Ge2SiN4 (P21/m); PW91 (remark: doubtful: it includes the strain energy of another functional's geometry); E_f -0.36 eV per atom
MgZnAl4O8 (F-43m); GGA-PBEsol; E_f -2.88 eV per atom
ScHgGaO4 (R3m); GGA-PBE (remark: doubtful: it includes the strain energy of another functional's geometry); E_f -2.01 eV per atom
Ta4Nb2N3 (C2/m); GGA-PBE; E_f -0.94 eV per atom
tetragonal perovskite SRO (I4/mcm); SevenNet-0 (machine-learned potential); E_f -1.80 eV per atom
Sn2SiS4 (P21/c); SevenNet-l3i5 (machine-learned potential) (remark: doubtful: it includes the strain energy of another functional's geometry); E_f -0.54 eV per atom
Li3AgPCl (R3m); GGA-PBEsol; E_f -0.70 eV per atom
HfZrS2Te2 (Pm); PBE+D3(BJ); E_f -1.24 eV per atom